Computed values

r²SCAN + SOC predicts that mobile electrons in KYS2 in R-3m has a highest power factor over relaxation time (300 K) of 13 ×10¹⁰ W/(m K² s), a highest power factor over relaxation time (600 K) of 35 ×10¹⁰ W/(m K² s) and a highest power factor over relaxation time (900 K) of 63 ×10¹⁰ W/(m K² s). r2SCAN meta-GGA gives Ba5Ir2O9 in P321 a largest shear thickness coupling k2 of 0.0 %, a largest clamped film e31f of 0.06 C/m² and a largest harvesting figure of 0.03 GPa.